When tetragonal (P4mm) PbZr0.5Ti0.5O3(001) sandwiched between short-circuited Pd(001) electrodes (16 cation planes thick, ending in (Zr,Ti)O2 below and PbO above, ordered alloy, fcc Pd strained to fit the film, single domain, polarized toward the top interface) is calculated with r2SCAN+rVV10 (remark: the same calculation in HSE06 missed its lab check; sensitive to the k-mesh; sensitive to spin), the n-type SBH (polarization away from the interface) is 1.82 eV, the electron injection barrier at the electrode to which the polarization points is 2.03 eV, the p-type SBH (polarization away from the interface) is 0.98 eV and the Schottky barrier for holes ΦBp (P toward the contact) is 0.77 eV. We ran r2SCAN+rVV10 on the reaction BH3(g) → BH2* + H* (dissociative adsorption) at two top atoms that face each other across a trough (bare Si and bare Si) on Si(110) surface with its remaining dangling bonds terminated by H (surface supercell of 1.25 nm²) (remark: not checked against measurements) and found that its reaction energy from separated reactants to product is -2.18 eV. We ran LAK on r2SCAN geometries on an O atom (bonded to 2 In and 2 Zn at 2.02 to 2.23 Å) in amorphous InGaZnO_x (In/Ga/Zn molar ratio 5/1/6) (melt-quench model no. 7, without defects) (remark: such values missed their lab check; a learned potential made the glass) and found that its ¹⁷O quadrupolar coupling constant C_Q is 3.35 MHz. We ran PBEsol on a single Zn adatom at an A step (with a square microfacet) of Cu(111) (remark: the same calculation in r2SCAN+rVV10 missed its lab check on barriers) and found that its migration barrier on the upper terrace, by hopping is 0.055 eV, its activation energy for adatom hopping along the foot of the step is 0.278 eV, its downhill hopping barrier across the step, from the upper edge is 0.293 eV, its additional step-edge barrier for hopping down, taken as descent saddle energy minus terrace saddle energy is 0.222 eV, its energy barrier for an adatom at the upper step edge to descend by exchange with a step-edge atom is 0.405 eV and its Ehrlich–Schwoebel barrier for exchange (step-descent saddle energy minus terrace saddle energy) is 0.334 eV. When one Al atom adsorbed on the Ag(111) slab with an applied equibiaxial tensile strain of 3% is calculated with r2SCAN+rVV10, the nearest-neighbour distance to Ag at the preferred adsorption site is 2.54 Å, the had at the global-minimum site (zero at the clean surface's outermost atom) is 1.76 Å, the q_Bader at the most stable adsorption site is 0.84 e, the abs(ms) of the adatom from Hirshfeld partitioning, lowest-energy adsorption site is 0.00 μ_B and the hcp-site energy referenced to the fcc site is 0.014 eV. We ran HSE06 on a Ga antisite on the As site adjacent to an As antisite on the Ga site (Ga_As–As_Ga) in cubic GaAs (charge +1, spin 1/2, about Cs symmetry, nucleus: Ga with 1 Ga at 2.39 Å and 3 As at 2.45 to 2.47 Å, 2.39 Å from the atom with the most spin) (remark: probably depends on the cell's size; sensitive to the k-mesh; rough, as it's sensitive to the k-mesh; the isotropic part lacks core polarization) and found that its A_iso(⁶⁹Ga) is -56.5 MHz and its anisotropic part (A∥ − a_iso)/2 of the ⁶⁹Ga hyperfine interaction is -0.77 MHz. We ran r2SCAN on the recoil ejection of ZrCl from the surface of (-111) surface of monoclinic ZrO2, originally clean, then Cl-substituted (O replaced by 2 Cl, 3.0 per nm²) (outward-normal kick to the whole ZrCl group incl. shared ligands, 4 Zr-O, 1 Zr-Cl and 1 Cl-Zr bonds to the surface, Zr 2.35 Å below the highest atom, 1.33 nm² cell, 0 K) and found that its average Bader charge on the bonded Cl neighbours prior to recoil is -0.71 e, its average Bader charge on the bonded O neighbours prior to recoil is -1.31 e and its average Bader charge on the bonded Zr neighbours prior to recoil is 2.62 e. When Mo-doped MgZnO2 (Pmc2₁), 12.5% Mo_Zn, 2.6×10²¹ cm⁻³ (ordered alloy, neutral dopant supercell, cell not relaxed after doping (undoped r2SCAN lattice), m site, no spin-orbit) is calculated with TASK on r2SCAN geometries (remark: not checked against measurements; the host is distorted throughout the cell; another form is close in energy, and other methods may prefer it; the valence band edge is ill-defined), the average position of the lowest majority-spin Mo d state in the conduction band above E_VBM is 3.82 eV, the Ed,min − EV for the lowest majority-spin Mo d level in the conduction band is 3.77 eV, the E_top(lowest majority-spin Mo d, CB) − E_VBM is 3.86 eV, the occupied fraction of the lowest Mo d-derived majority-spin level inside the conduction band is 0.0 % and the Mo weight of the lowest majority-spin Mo d level in the conduction band is 72 %. When a Ga atom (bonded to 4 O at 1.83 to 1.95 Å) in amorphous Ga-Zn oxide (Ga:Zn = 2:1) (defect-free, quenched sample 8) is calculated with LAK on r2SCAN geometries (remark: such values missed their lab check; a learned potential made the glass), the ⁷¹Ga QCC (C_Q) is 25.7 MHz. When the reaction Hf* + 4 F* + 2 H(Me2amd)(g) → HfF2(Me2amd)2(g) + 2 HF(g) (Me2amd = N,N'-dimethylacetamidinate) at the added Hf atom (originally bonded to 6 F) on HfF4(100) with one added HfF4 unit (1.52 nm² cell) is calculated with HSE06-D3(BJ)//r2SCAN+rVV10 (remark: r2SCAN+rVV10 missed its lab check on which materials etch), the overall reaction energy per removed atom is 2.22 eV. When trisilylamine adsorbed on amorphous HfO2 with 6.7 F per nm² (coverage 0.84 per nm², intact) is calculated with r2SCAN+rVV10 (remark: one small patch, and a learned potential made the glass; the surface is metastable, as it has a lower form), the energy cost of deforming the surface to its adsorbed geometry is 0.29 eV, the adsorbate contribution to the deformation energy is 0.37 eV, the E_int between the deformed adsorbate and surface is -1.74 eV and the nonlocal dispersion contribution to the adsorption energy is -0.57 eV. When SiHF3* dissociation to SiHF2* and F* on Mo/Si-terminated t-MoSi2(110) is calculated with RPBE//rev-vdW-DF2 (remark: not checked against measurements), the surface reaction energy ΔE, each adsorbate in its own cell is 0.54 eV. When the third transition state in the aqueous cleavage of the Si-Si bond of Si(SiH3)2F-SiH3 (a cluster model of silicon) by water (helped by NH3) (3 further explicit waters, etchant at 1 mol/L, associative path; at this point: H transfer) is calculated with ωB97M-V/SMD//B3LYP-D4, the intrinsic atomic orbital (IAO) charge on the Si center is 1.11 e and the IAO atomic charge on the departing Si atom is -0.07 e. We ran RPBE on a single Ir adatom at an A step (with a square microfacet) of Pd(111) (remark: the same calculation in r2SCAN+rVV10 missed its lab check on barriers; the adatom is metastable, as it's lower once it enters or rearranges the surface; functionals disagree on its spin; the slab's magnetism may be an artefact) and found that its migration barrier on the upper terrace, by hopping is 0.053 eV, its activation energy for adatom hopping along the foot of the step is 0.683 eV, its downhill hopping barrier across the step, from the upper edge is 0.676 eV, its additional step-edge barrier for hopping down, taken as descent saddle energy minus terrace saddle energy is 0.550 eV and its Ehrlich–Schwoebel barrier for exchange (step-descent saddle energy minus terrace saddle energy) is -0.127 eV. When 2H-MoS2 (space group P63/mmc) with Fe replacing 4.17% of the Mo atoms (7.7×10²⁰ cm⁻³) (bulk layered crystal, periodic array of neutral dopants, at the undoped r2SCAN+rVV10 lattice, site symmetry mm2) is calculated with r2SCAN+rVV10 (remark: not checked against measurements; another form is close in energy, and other methods may prefer it), the mean Δa/a0 (free cell) is -0.071 %, the lattice strain Δc/c₀ at zero stress is -0.200 %, the lattice strain perpendicular to the c axis upon cell relaxation is -0.006 %, the relative change in lattice parameter per unit dopant concentration is -0.93 Å3 and the computed energy gap change attributable purely to doping-induced lattice strain is -0.011 eV. We ran B2GP-PLYP-D3(BJ)//ωB97X-D3(BJ) on gaseous Mg(OH)(dmap) (name: (1-dimethylamino-2-propoxo)(hydroxo)magnesium) (remark: not checked against measurements; the ion is at best metastable; a dipole-bound anion wouldn't show in this basis) and found that its adiabatic electron affinity Eea is -0.16 eV.